{"compound": "low-cristobalite SiO2(101) (single-silanol coverage: 4.9 nm⁻²)", "system": "band of the C-C stretch of CH3 bonded to C (mixed with the rock of CH3 bonded to C; the lower in wavenumber of 2 such; 4 modes per cell) at the reacting site after the step O-H* + Hf(NEt2)4 → O-Hf(NEt2)3* + HNEt2, 1.6 nm² cell", "method": "r²SCAN+rVV10", "remark": "such values missed their lab check in r2SCAN+rVV10; the product may have lower forms", "lowest harmonic frequency in the band [cm^-1]": 899, "highest harmonic frequency in the band [cm^-1]": 920}